{"formula": "Sr2AlSi2", "sg": "C2/m", "xc": "r²SCAN", "real relative permittivity (n² − k²) at 633 nm": 8.7, "imaginary part of the dielectric constant at a wavelength of 633 nm": 10}
{"formula": "CaRh2PdC", "sg": "P4/mmm", "xc": "r²SCAN", "real relative permittivity (n² − k²) at 633 nm": -1.5, "imaginary part of the dielectric constant at a wavelength of 633 nm": 21}
{"formula": "SrAg2InGa", "sg": "Imm2", "xc": "r²SCAN", "real relative permittivity (n² − k²) at 633 nm": -5.8, "imaginary part of the dielectric constant at a wavelength of 633 nm": 19}
{"formula": "Sc4Ag2ZnIn", "sg": "R-3m", "xc": "r²SCAN", "real relative permittivity (n² − k²) at 633 nm": 1.7, "imaginary part of the dielectric constant at a wavelength of 633 nm": 12}
{"formula": "Sr2Pd3CuGe4", "sg": "P-4m2", "xc": "r²SCAN", "real relative permittivity (n² − k²) at 633 nm": -11, "imaginary part of the dielectric constant at a wavelength of 633 nm": 10}
{"formula": "IrPt2Cu", "sg": "R-3m", "xc": "r²SCAN", "real relative permittivity (n² − k²) at 633 nm": -19, "imaginary part of the dielectric constant at a wavelength of 633 nm": 21}
{"formula": "BaPt2P2", "sg": "P4/nmm", "xc": "r²SCAN", "real relative permittivity (n² − k²) at 633 nm": 0.75, "imaginary part of the dielectric constant at a wavelength of 633 nm": 12}
{"formula": "Sc6SbAs3S2", "sg": "C2/m", "xc": "r²SCAN", "real relative permittivity (n² − k²) at 633 nm": 6.8, "imaginary part of the dielectric constant at a wavelength of 633 nm": 8.0}
{"formula": "Zr2Mo3Si4", "sg": "P21/c", "xc": "r²SCAN", "real relative permittivity (n² − k²) at 633 nm": -0.93, "imaginary part of the dielectric constant at a wavelength of 633 nm": 20}
{"formula": "BaPdSb", "sg": "P63/mmc", "xc": "r2SCAN+rVV10", "real relative permittivity (n² − k²) at 633 nm": -0.90, "imaginary part of the dielectric constant at a wavelength of 633 nm": 11}
{"formula": "La2Pd3AuZn4", "sg": "P-4m2", "xc": "r²SCAN", "real relative permittivity (n² − k²) at 633 nm": -5.5, "imaginary part of the dielectric constant at a wavelength of 633 nm": 14}
{"formula": "VMoRhPt", "sg": "Pmmm", "xc": "r²SCAN", "real relative permittivity (n² − k²) at 633 nm": -1.5, "imaginary part of the dielectric constant at a wavelength of 633 nm": 45}